Task: estimate the r2SCAN+rVV10 result for ZnCr2ZrSe6 (space group P2/m, monoclinic).
Answer: mass density 5.50 g cm⁻³, decomposition energy (negative if stable) 13 meV atom⁻¹ and cohesion energy 4.20 eV atom⁻¹

Q: What does GGA-PBEsol give for the (10-12) surface of Sc2Mn3Fe (space group P63/mmc)?
A: The vacuum work function is 3.55 eV.

Task: estimate the r²SCAN result for CuHfF2 (space group P-4, tetragonal) (remark: the magnetic order is undecided).
Answer: largest atomic magnetic moment 0.26 Bohr magnetons, saturation magnetization 0.04 T and Fermi-level spin polarization magnitude 13 %

Q: What does r2SCAN+rVV10 give for Rb6Cu4Pd5S12 (space group C2/m)?
A: The shear modulus of elasticity is 10 GPa and the Young modulus is 27 GPa.

Q: What does r²SCAN give for Ti2VGa (space group F-43m, cubic)?
A: The volume is 15.9 Å³/atom.

Q: What does r2SCAN+rVV10 give for LiSrAs (space group Pnma)?
A: The mass density is 4.10 g cm⁻³, the decomposition energy (negative if stable) is -68 meV atom⁻¹ and the cohesion energy is 3.43 eV atom⁻¹.

Task: estimate the r2SCAN+U result for HgSc8Cr8F48 (space group F-43m, cubic).
Answer: volume 14.9 Å³/atom

Q: What does r²SCAN give for CaAlGe3 (space group P4/nmm, tetragonal)?
A: The ΔEf is -0.14 eV atom⁻¹.